Calculated properties

Al2NbVO8 in Pmma by hybrid DFT (HSE06) → calculated minimum direct energy gap 4.662 eV
Zn3Hg2MgTe6 in P3m1, #156, -3.6% isotropic strain within the (10-10) plane by mTASK → calculated minimum direct energy gap 1.141 eV
Cs2LiIrO6 in Fm-3m by DFT (r2SCAN) → calculated minimum direct energy gap 0.618 eV
C5BCl2MnO5 in Fdd2, #43, at 2 GPa by HSE06+D3 → calculated minimum direct energy gap 5.010 eV
Ga2BeTe4 in I-4, #82, ε_biax = +2% in the (001) plane, all other strains zero by hybrid DFT (HSE06) → calculated minimum direct energy gap 1.856 eV, harmonic average of the effective mass of holes over crystal directions 0.274 mₑ, energy difference ΔE with respect to the unstrained lattice 5.697 meV per atom, average in-plane stress (σxx + σyy)/2 (tensile > 0) 1.589 GPa
hexagonal close-packed argon by HSE06+D3 → calculated minimum direct energy gap 10.20 eV, shear modulus (VRH average) 1.27 GPa, modulus of elasticity (Hill average) 3.26 GPa, ΔE vs. FCC 0.39 meV per atom, Poisson's ratio (Voigt–Reuss–Hill average) 0.286; vs lab value: Ar (solid, Fm-3m): band gap 14.16 eV (4.2 K, exciton absorption series limit), shear modulus 1 GPa (76.8 K, Hill average of single-crystal elastic constants), Young's modulus 3.5 GPa (0 K), Poisson's ratio 0.25 (0 K, sonic)
Tl2RbAsF6 in Fm-3m by HSEsol → calculated minimum direct energy gap 3.861 eV, median ħω of optical transitions 8.944 eV
ordered Mg0.5Hg0.5S0.75Te0.25 in R3m, #160 by hybrid DFT (HSE06) → calculated minimum direct energy gap 0.642 eV
IrN2 in P21/c by hybrid DFT (HSE06) → calculated minimum direct energy gap 1.773 eV, harmonic average of the effective mass of holes over crystal directions 0.382 mₑ
C12H12Se4 in C2/m, #12, at 4.5 GPa by rev-vdW-DF2 → calculated minimum direct energy gap 1.308 eV
ordered In0.75Al0.25Sb0.25P0.5As0.25 in Ima2, #46, ε_biax = +2% in the (001) plane, all other strains zero by hybrid DFT (HSE06) → calculated minimum direct energy gap 0.618 eV, energy difference ΔE with respect to the unstrained lattice 9.056 meV per atom, average in-plane stress (σxx + σyy)/2 (tensile > 0) 2.605 GPa
BiCd2PO6 in Cmc21, #36 by hybrid DFT (HSE06) → calculated minimum direct energy gap 3.946 eV
WLiNa2O3Br3 in R3, #146 by hybrid DFT (HSE06) → calculated minimum direct energy gap 3.991 eV
C6H4ClNO in P21, #4, at 1 GPa by mTASK → calculated minimum direct energy gap 1.721 eV
TlInCdGeS4 in I222 by hybrid DFT (HSE06) → calculated minimum direct energy gap 1.083 eV
ordered SrPb2O2Br0.5Cl1.5 in P1, #1, -1% isotropic strain within the (001) plane by r2SCANh → calculated minimum direct energy gap 3.418 eV
MnO3Cl in Cmc21, #36 by HISS → calculated minimum direct energy gap 3.725 eV
GaBP2 in P3m1, #156, +0.8% isotropic strain within the (11-20) plane by hybrid DFT (HSE06) → calculated minimum direct energy gap 1.275 eV
Al2NaS3I in Cm, #8 by hybrid DFT (HSE06) → calculated minimum direct energy gap 3.473 eV
Si4H8N2S2 in C2/c, #15 by M06-SX → calculated minimum direct energy gap 5.144 eV
C2Cl4N3Sb in Cmcm, #63 by HSE06+D3(BJ) → calculated minimum direct energy gap 2.662 eV
Si7Ge2Sn5 in R3m, at 2 GPa by GW (G0W0@r2SCAN) → calculated minimum direct energy gap 0.605 eV
Mg2ZnS2Se in C2, #5 by DFT (r2SCAN) → calculated minimum direct energy gap 2.786 eV
WLiAgO4 in I-4, #82, fixed NaLiWO4 cell by evGW0@r2SCAN → calculated minimum direct energy gap 5.782 eV